Crystal, Symmetry, System, Functional, Remark, "Franck–Condon energy EFC in final charge state +1, from the ground-state geometry of initial charge state 0 [eV]", "S (q = +1, from the q = 0 geometry)"
HfO2, Pca21, "Ti on Hf's site, net spin 1 μB at charge +1 and 0 μB at charge 0", DD-r2SCAN, the same atoms are lower as another defect; from an extrapolated curve; such values missed their lab check, 1.23, 37